Relaxed structures from a DFT study of the gas-phase protolysis RhF6 + HN(CH3)2 → Rh(N(CH3)2)F5 + HF

They can include metastable forms and fragments. Learned potentials proposed many of the starting structures.

A free molecule (2 C, 5 F, 6 H, 1 N and 1 Rh atoms, doublet), relaxed in ωB97X-D3(BJ):
15
pbc="F F F"
Rh 1.138 -0.509 0.806
C -0.432 -0.173 -1.644
H -0.415 -1.276 -1.722
H 0.508 0.167 -2.116
H -1.315 0.258 -2.132
N -0.366 0.163 -0.259
C -1.354 0.972 0.379
H -1.761 0.393 1.229
H -2.142 1.286 -0.317
H -0.836 1.836 0.834
F 1.32 1.183 1.538
F 2.277 -0.009 -0.566
F 0.889 -2.171 0.029
F 2.555 -1.142 1.809
F -0.067 -0.978 2.132

A free molecule (2 C, 5 F, 6 H, 1 N and 1 Rh atoms, quartet), relaxed in ωB97X-D3(BJ):
15
pbc="F F F"
Rh -0.333 -1.512 -0.236
C -0.832 1.454 -0.344
H -0.7 2.368 0.254
H -0.637 1.685 -1.408
H -1.856 1.064 -0.266
N 0.097 0.442 0.07
C 1.332 0.815 0.699
H 1.172 0.819 1.793
H 2.101 0.065 0.469
H 1.641 1.821 0.376
F 0.311 -1.766 1.455
F -0.916 -0.975 -1.882
F 1.389 -1.764 -0.904
F -0.722 -3.292 -0.514
F -2.048 -1.223 0.438

The products' complex (2 C, 6 F, 7 H, 1 N and 1 Rh atoms, quartet), relaxed in ωB97X-D3(BJ):
17
pbc="F F F"
Rh 0.809 -1.077 0.908
F 1.436 0.566 1.631
F 1.966 -2.011 1.999
F 0.195 -2.659 0.17
F -0.538 -1.073 2.133
F 1.16 2.293 -0.235
F 2.017 -0.906 -0.442
C -1.452 0.832 0.275
H -2.4 0.271 0.378
H -1.138 1.171 1.269
H -1.603 1.686 -0.401
N -0.47 -0.058 -0.283
H 1.413 1.763 0.513
C -0.38 -0.189 -1.709
H -0.01 -1.188 -1.972
H -1.358 0.013 -2.171
H 0.351 0.564 -2.061

The reactants' complex (2 C, 6 F, 7 H, 1 N and 1 Rh atoms, quartet), relaxed in ωB97X-D3(BJ):
17
pbc="F F F"
Rh 0.739 0.784 1.993
F 1.919 1.059 0.611
F -0.506 0.392 3.245
F 0.821 2.545 2.492
F -0.654 1.169 0.759
F 0.672 -1.062 1.409
F 2.126 0.396 3.14
C 0.512 0.007 -1.886
H 0.11 -0.07 -2.905
H 0.44 1.053 -1.527
H 1.572 -0.276 -1.829
N -0.247 -0.793 -0.976
H 0.179 -1.008 -0.03
C -1.651 -1.02 -1.119
H -1.92 -1.97 -0.636
H -1.95 -1 -2.175
H -2.162 -0.206 -0.566
